First-principles data

When F2 on aminated m-HfO2(001) (3.8 bridging NH2 and 3.8 bridging OH per nm²) (molecularly adsorbed at 0.95 per nm²) is calculated with r2SCAN+rVV10 (remark: the surface is metastable, as it has a lower form; at best metastable, as a reacted form is lower in r2SCAN+rVV10), the q_ads (Bader, net) is -0.28 e and the VL shift upon adsorption is 0.91 eV.
When Mo(PhMe)2 adsorbed on Mo(110) precovered with 9.1 O per nm² (A = 1.75 nm²) is calculated with rev-vdW-DF2 (remark: includes a transfer of charge that depends on the cell, and is probably overstated), the total net Bader charge summed over the adsorbate atoms is 0.68 e, the work-function difference between the surface with and without the adsorbate is -1.85 eV and the ω_max of the adsorbate (harmonic) is 3131 cm^-1.
We ran rev-vdW-DF2 on BOC(CF3)(CHC(CF3)(O)) adsorbed on the Rh(100) surface and found that its total net Bader charge summed over the adsorbate atoms is -0.62 e, its ΔΦ upon adsorption (1 adsorbate per 1.82 nm²) is 0.24 eV and its ω_max of the adsorbate (harmonic) is 3049 cm^-1.
We ran rev-vdW-DF2 on CHCCHCCH_ads on iridium (100) and found that its total net Bader charge summed over the adsorbate atoms is -0.72 e, its ΔΦ upon adsorption (1 adsorbate per 1.19 nm²) is -0.69 eV and its ω_max of the adsorbate (harmonic) is 3012 cm^-1.
When dmpd adsorbed on Ru(10-15) precovered with 13.3 O per nm² (1.35 nm² cell, dmpd: 2,4-dimethylpentadienyl) is calculated with rev-vdW-DF2 (remark: the layer rearranges into a higher form than its reference, and a lower one may exist; the search may have missed a lower arrangement of the layer), the total net Bader charge summed over the adsorbate atoms is 0.33 e, the work-function difference between the surface with and without the adsorbate is -1.21 eV and the ω_max of the adsorbate (harmonic) is 3151 cm^-1.
We ran rev-vdW-DF2 on TiI4 adsorbed on Al-terminated γ-TiAl(110) precovered with 3.7 CH3CH(CH2)CH3 per nm² (A = 1.37 nm²) (remark: the surface itself rearranges; an adsorbed state may be short-lived; may include a further rebuilding of the surface) and found that its total net Bader charge summed over the adsorbate atoms is -0.32 e, its work-function difference between the surface with and without the adsorbate is 0.44 eV and its ω_max of the adsorbate (harmonic) is 306 cm^-1.
When Hf(NH2)CpCl3 adsorbed on Hf/N-terminated HfN(100) is calculated with rev-vdW-DF2, the total net Bader charge summed over the adsorbate atoms is -1.03 e, the ΔΦ upon adsorption (1 adsorbate per 1.54 nm²) is -0.03 eV and the ω_max of the adsorbate (harmonic) is 3365 cm^-1.
We ran rev-vdW-DF2 on CH2C(CH2)NC adsorbed on Ni-terminated δ-Ni2Si(100) (axes b < a < c) precovered with 8.6 SiCl per nm² (A = 1.05 nm²) (remark: the layer has a lower arrangement that the search missed) and found that its total net Bader charge summed over the adsorbate atoms is 0.03 e, its work-function difference between the surface with and without the adsorbate is -0.10 eV and its ω_max of the adsorbate (harmonic) is 3191 cm^-1.
We ran r2SCAN+rVV10 on Si2H6 adsorbed on Ge(100)-(2×1) with one OH and one H per dimer, all OH on the same side of the row (molecularly adsorbed at 0.78 per nm²) (remark: at best metastable, as a reacted form is lower in r2SCAN+rVV10; some Bader basins are ill defined) and found that its q_ads (Bader, net) is 0.00 e.
When tmm adsorbed on Al/Cu-terminated η2-CuAl(001) (axes b < c < a) (tmm: trimethylenemethane) is calculated with rev-vdW-DF2, the total net Bader charge summed over the adsorbate atoms is -1.45 e, the ΔΦ upon adsorption (1 adsorbate per 1.23 nm²) is -0.16 eV and the ω_max of the adsorbate (harmonic) is 3054 cm^-1.
We ran rev-vdW-DF2 on adsorbed SiH3N(CH3)2 on Si-terminated NiSi2(111) carrying 15.6 pre-adsorbed Ni per nm² (A = 1.15 nm²) and found that its total net Bader charge summed over the adsorbate atoms is -0.01 e, its work-function difference between the surface with and without the adsorbate is -0.55 eV and its ω_max of the adsorbate (harmonic) is 3019 cm^-1.
We ran rev-vdW-DF2 on adsorbed SiH2Cl2 on the silicon-terminated (10-12) surface of TaSi2 already bearing 7.9 CH3 per square nanometer (A = 1.53 nm²) (remark: the surface itself rearranges; an adsorbed state may be short-lived; it may split as it lands; the layer has a lower arrangement that the search missed) and found that its total net Bader charge summed over the adsorbate atoms is -0.01 e, its work-function difference between the surface with and without the adsorbate is -0.25 eV and its ω_max of the adsorbate (harmonic) is 2226 cm^-1.
We ran rev-vdW-DF2 on adsorbed atomic H on Si-terminated CoSi2(111) precovered with 5.4 × 10¹⁴ Co atoms/cm² (A = 1.12 nm²) and found that its total net Bader charge summed over the adsorbate atoms is -0.36 e, its work-function difference between the surface with and without the adsorbate is -0.04 eV and its ω_max of the adsorbate (harmonic) is 1601 cm^-1.
When cyclo[CH2CH2CHCHCH2CHCHCH] adsorbed on the mixed Al/Cu termination of θ-CuAl2(101) is calculated with rev-vdW-DF2, the total net Bader charge summed over the adsorbate atoms is -0.68 e, the ΔΦ upon adsorption (1 adsorbate per 1.41 nm²) is -0.37 eV and the ω_max of the adsorbate (harmonic) is 3052 cm^-1.
We ran rev-vdW-DF2 on adsorbed HBr on Al-terminated Al3Ti(110) carrying 8.6 pre-adsorbed Br per nm² (A = 1.4 nm²) (remark: the surface itself rearranges; the layer rearranges into a lower form than its reference; the layer has a lower arrangement that the search missed; may include a further rebuilding of the surface) and found that its total net Bader charge summed over the adsorbate atoms is -0.03 e, its work-function difference between the surface with and without the adsorbate is 0.20 eV and its ω_max of the adsorbate (harmonic) is 2316 cm^-1.
When GaN(0001) with NH2 on three of every four top Ga atoms and NH3 on the fourth, with adsorbed N2 (molecularly adsorbed at 0.95 per nm²) is calculated with r2SCAN+rVV10 (remark: the slab has an unscreened polarization field), the q_ads (Bader, net) is -0.01 e and the VL shift upon adsorption is 0.00 eV.
We ran rev-vdW-DF2 on Al(CH3) on Al/Rh-terminated RhAl(110) at an Al(CH3) precoverage of 6.9 per nm² (A = 1.01 nm²) and found that its total net Bader charge summed over the adsorbate atoms is 1.07 e, its work-function difference between the surface with and without the adsorbate is -0.04 eV and its ω_max of the adsorbate (harmonic) is 3025 cm^-1.
When iodine adatom on Al-terminated Al3Ta(110) bearing 17.2 preadsorbed Al atoms per square nanometre (A = 1.4 nm²) is calculated with rev-vdW-DF2, the total net Bader charge summed over the adsorbate atoms is -0.72 e, the work-function difference between the surface with and without the adsorbate is -0.03 eV and the ω_max of the adsorbate (harmonic) is 105 cm^-1.
We ran rev-vdW-DF2 on SiHCl3 adsorbed on Si-terminated NbSi2(10-12) precovered with 16.9 Nb per nm² (1.53 nm² cell) (remark: the surface itself rearranges; the layer rearranges into a lower form than its reference; an adsorbed state may be short-lived; it may split as it lands; the layer is metastable) and found that its total net Bader charge summed over the adsorbate atoms is -0.22 e, its work-function difference between the surface with and without the adsorbate is -0.34 eV and its ω_max of the adsorbate (harmonic) is 2149 cm^-1.
When WCl5 on O-precovered W(110) (half monolayer, threefold hollows, 2×1 periodicity) (molecularly adsorbed at 0.88 per nm²) is calculated with r2SCAN+rVV10 (remark: partly dissociated, with a bond stretched by over 18%; at best metastable, as a reacted form is lower in r2SCAN+rVV10), the q_ads (Bader, net) is -0.52 e, the ΔΦ_ads is 0.49 eV and the absolute Hirshfeld spin moment of the adsorbate is 1.77 μ_B.
We ran r2SCAN+rVV10 on SiHMe3 adsorbed on bare GaAs(110) (molecularly adsorbed at 0.74 per nm²) and found that its q_ads (Bader, net) is 0.04 e and its VL shift upon adsorption is -0.63 eV.
We ran rev-vdW-DF2 on Al(CH3)3 adsorbed on Al/Sc-terminated Al3Sc(111) precovered with 4.3 N(CH3)2 per nm² (1.16 nm² cell) (remark: the surface itself rearranges) and found that its total net Bader charge summed over the adsorbate atoms is -0.04 e, its work-function difference between the surface with and without the adsorbate is 0.70 eV and its ω_max of the adsorbate (harmonic) is 3018 cm^-1.
We ran rev-vdW-DF2 on CH3* on Si-terminated RhSi(011) (MnP prototype, b < a < c) at a preadsorbed F coverage of 13.9 nm⁻² (A = 1.58 nm²) (remark: the surface itself rearranges; the layer rearranges into a lower form than its reference; the layer has a lower arrangement that the search missed; the search may have missed a lower arrangement of the layer; may include a further rebuilding of the surface; the layer is metastable) and found that its total net Bader charge summed over the adsorbate atoms is -0.55 e, its work-function difference between the surface with and without the adsorbate is -0.39 eV and its ω_max of the adsorbate (harmonic) is 3067 cm^-1.
We ran rev-vdW-DF2 on SiCl(ads) on (Co,Si)-terminated CoSi(100) (Si precoverage = 13.7 atoms/nm²) (A = 1.17 nm²) (remark: the surface itself rearranges) and found that its total net Bader charge summed over the adsorbate atoms is -0.09 e, its work-function difference between the surface with and without the adsorbate is 0.16 eV and its ω_max of the adsorbate (harmonic) is 516 cm^-1.